DFT results

Q: What does BEEF-vdW give for a slab model of the (110) surface of Ag4Au (about 9 Å thick ({210} on the underlying cubic axes), with Cu for the outermost Ag)?
A: The calculated VBM–CBM gap is 0.0 eV.

Task: estimate the DFT (PBEsol) result for Be2Si2As3P (space group C2).
Answer: calculated VBM–CBM gap 0.8 eV

Q: What does r2SCAN+rVV10 give for Pd incorporated on the In sublattice (Pd_{In}) in CuAu-ordered copper indium disulfide (space group P-4m2) (1 in 8) (remark: doubtful: the moment doesn't fit the electron count, so bands are partly filled on this k-mesh)?
A: The net spin magnetization integrated over the cell is 1.889 μ_B and the maximum local spin moment is 0.628 μ_B.

Task: estimate the SCAN result for tetragonal Ba3Fe2O9Sn (space group P4/mmm).
Answer: DOS near EF (about ±0.4 eV) 0.140 states/eV per atom, spin polarization near the Fermi level 35.30 % and maximum local spin moment 3.471 μ_B